K$_{2}$Al$_{2}$As$_{2}$O$_{7}$ [P3] by r²SCAN+rVV10 => E$_{f}$ -2.3 eV atom⁻¹
Ge$_{2}$As$_{2}$Te$_{5}$ [P-3m1] by G0W0 from r²SCAN (with r²SCAN's spin-orbit coupling added) => theoretical direct bandgap E$_{g}$,dir (G0W0 with SOC) 0.48 eV, theoretical ΔE$_{g}$ (direct minus fundamental, SOC-corrected G0W0) 0.05 eV